HISS run on Ti₂Au in I4/mmm, neutral interstitial hydrogen, supercell of 27 atoms finished: density of states N(E) averaged over approximately EF ± 0.4 eV = 0.401 states/eV per atom
PBEsol run on Hf₆TiMnPd₄ in I4mm (remark: not the ground state) finished: density of states N(E) averaged over approximately EF ± 0.4 eV = 0.809 states/eV per atom, DOS spin polarization near EF = 9.86 %, maximum local spin moment = 3.087 μB, energy relative to the composition-weighted average of Hf₃TiPd₂ and Hf₃MnPd₂ in their P4mm forms = 30.07 meV atom⁻¹
PBEsol run on La₅Pb₃S in P6₃/mcm finished: density of states N(E) averaged over approximately EF ± 0.4 eV = 0.776 states/eV per atom
r²SCAN run on Zr8Cr2FePt in C222 finished: density of states N(E) averaged over approximately EF ± 0.4 eV = 1.100 states/eV per atom, DOS spin polarization near EF = -5.18 %
HSEsol run on Sc₉Ni₃PtAu₅ in Cm, near pair (remark: doubtful: the cells may differ in a second way, such as a distortion that only some of them made, so their differences needn't come from the stated change) finished: density of states N(E) averaged over approximately EF ± 0.4 eV = 0.513 states/eV per atom
HSE06 run on Ti₃Sn in Pm-3m, substitutional lead impurity at the tin site, 1/8 substitution finished: density of states N(E) averaged over approximately EF ± 0.4 eV = 0.905 states/eV per atom
PBEsol run on LaPt₄Ni in P-31m, neutral lanthanum-site vacancy (next to 18 Pt), supercell of 36 atoms finished: density of states N(E) averaged over approximately EF ± 0.4 eV = 0.793 states/eV per atom
r²SCAN run on MgY₃Sc₃Se₈ in R-3m, neutral selenium-site vacancy (5-fold site), supercell of 30 atoms finished: density of states N(E) averaged over approximately EF ± 0.4 eV = 0.320 states/eV per atom
WC run on TaMoN in P4/nmm, substitutional zirconium impurity at the molybdenum site, 1/8 substitution finished: density of states N(E) averaged over approximately EF ± 0.4 eV = 0.340 states/eV per atom
N12 run on LaZr₂Ga₂ in I4/mmm finished: density of states N(E) averaged over approximately EF ± 0.4 eV = 1.189 states/eV per atom
MS0 run on 1T-HfTe2 in P-3m1, Ge substituting for Te, 1 in 18 (remark: doubtful) finished: density of states N(E) averaged over approximately EF ± 0.4 eV = 0.286 states/eV per atom
PBEsol run on Ca₂Pd₃Ag in R-3m finished: density of states N(E) averaged over approximately EF ± 0.4 eV = 0.422 states/eV per atom, shear modulus (VRH average) = 40.91 GPa, E_Hill = 107.8 GPa, elastic stiffness constant C11 = 160.5 GPa, elastic stiffness constant C12 = 68.26 GPa, elastic stiffness constant C13 = 64.73 GPa
PBEsol run on Ti2WCuAl8 in Amm2 finished: density of states N(E) averaged over approximately EF ± 0.4 eV = 0.446 states/eV per atom
r²SCAN run on VPdNi₄ in F-43m, neutral interstitial nitrogen, supercell of 24 atoms finished: density of states N(E) averaged over approximately EF ± 0.4 eV = 0.960 states/eV per atom
v2-sregTM run on Mg2In9Ga in P4/mmm, Sn substituting for Mg, 1 in 4 finished: density of states N(E) averaged over approximately EF ± 0.4 eV = 0.434 states/eV per atom
MS-B86bl run on Ti2SiMoC4 in P3m1, neutral Ti-on-Mo antisite (site 2 of 2), 48-atom cell finished: density of states N(E) averaged over approximately EF ± 0.4 eV = 0.361 states/eV per atom